TASK predicts that InBNP (space group Pmc21) has a theoretical band gap of 0.00 eV.
r2SCAN+rVV10 gives LaFeGa5 (space group P4/mmm) (remark: not the ground state; doubtful) a density of states within about 0.2 eV of the Fermi level of 0.471 states/eV per atom.